| Compound | Space group | System | Functional | Remark | Result | measured |
|---|---|---|---|---|---|---|
| hexagonal AgZn | P-6m2 | - | WC | - | density of states N(E) averaged over approximately EF ± 0.2 eV 0.302 states/eV per atom; Fermi-surface average of vF 11.59 10⁵ m/s | - |
| orthorhombic LuYZrTa | Pmm2 | - | GGA-PBEsol | - | density of states N(E) averaged over approximately EF ± 0.2 eV 0.977 states/eV per atom; Fermi-surface average of vF 2.542 10⁵ m/s | - |
| orthorhombic GaAlNAs | Pmm2 | -3% uniaxial deformation along [001], cell otherwise fixed | GGA-PBE | - | density of states N(E) averaged over approximately EF ± 0.2 eV 0.129 states/eV per atom | - |
| trigonal ordered Sn0.375Si0.125Ge0.5 | P3m1 | - | GGA-PBE | - | density of states N(E) averaged over approximately EF ± 0.2 eV 0.180 states/eV per atom | - |
| monoclinic FeCoNi | P2/m | under uniaxial strain of -0.8% in the [001] direction | GGA-PBEsol | - | density of states N(E) averaged over approximately EF ± 0.2 eV 0.810 states/eV per atom; degree of spin polarisation around EF -61.55 %; highest spin magnetic moment among all atomic sites 2.629 μ_B | - |
| ilmenite TiFeO3 | R-3 | +2% uniaxial strain along [0001], other dimensions held | GGA-PBEsol | - | density of states N(E) averaged over approximately EF ± 0.2 eV 0.414 states/eV per atom; degree of spin polarisation around EF -100 %; highest spin magnetic moment among all atomic sites 3.369 μ_B; ΔE vs. the undeformed cell 3.439 meV/atom; σ (uniaxial, tension positive) 5.369 GPa | unstrained TiFeO3 (R-3): ordered moment = 4 μB (for Fe, approximate, neutron diffraction) |
| ψ-Au3In2 | - | - | GGA-PBEsol | - | density of states N(E) averaged over approximately EF ± 0.2 eV 0.298 states/eV per atom | - |
| tetragonal TiAu2 | I4/mmm | - | GGA-PBEsol | - | density of states N(E) averaged over approximately EF ± 0.2 eV 0.607 states/eV per atom; Fermi-surface average of vF 2.049 10⁵ m/s; degree of spin polarisation around EF 31.93 %; highest spin magnetic moment among all atomic sites 0.227 μ_B; Drude plasma energy ħω_p averaged over directions 2.274 eV; in-plane Drude plasma frequency 2.482 eV | - |
| hexagonal WVS2Te2 | P-6m2 | - | PBE+D3(BJ) | - | density of states N(E) averaged over approximately EF ± 0.2 eV 0.390 states/eV per atom; degree of spin polarisation around EF -34.57 %; highest spin magnetic moment among all atomic sites 0.672 μ_B | - |
| rhombohedral PbCdTe2 | R-3m | under uniaxial strain of -1.2% in the [0001] direction | GGA-PBE | - | density of states N(E) averaged over approximately EF ± 0.2 eV 0.083 states/eV per atom | - |
| rhombohedral MnSnO3 | R3c | at 2.5 gigapascals | r²SCAN | doubtful | density of states N(E) averaged over approximately EF ± 0.2 eV 0.017 states/eV per atom | - |
| VS2 | - | sheet | r²SCAN | doubtful | density of states N(E) averaged over approximately EF ± 0.2 eV 0.329 states/eV per atom; highest spin magnetic moment among all atomic sites 0.791 μ_B | - |
| tetragonal Sn2BiNbO6 | P4/mmm | - | r²SCAN | - | density of states N(E) averaged over approximately EF ± 0.2 eV 0.245 states/eV per atom | - |
| CsCl-type RhMg | Pm-3m | - | GGA-PBE | - | density of states N(E) averaged over approximately EF ± 0.2 eV 0.626 states/eV per atom; Fermi-surface average of vF 5.975 10⁵ m/s; Drude plasma energy ħω_p averaged over directions 6.810 eV; ρ × λ (directional average) 7.900 10⁻¹⁶ Ω m² | - |
| BaCaRuO4 | I4mm | -1% biaxial strain in the (001) plane | GGA-PBEsol | - | density of states N(E) averaged over approximately EF ± 0.2 eV 0.476 states/eV per atom; ΔE vs. the undeformed cell 3.033 meV/atom; average in-plane stress (tensile positive) -3.672 GPa | - |
| trigonal EuCdZnP2 | P3m1 | -1.5% (11-20) biaxial strain | GGA-PBEsol | doubtful | density of states N(E) averaged over approximately EF ± 0.2 eV 0.326 states/eV per atom; degree of spin polarisation around EF 84.31 % | - |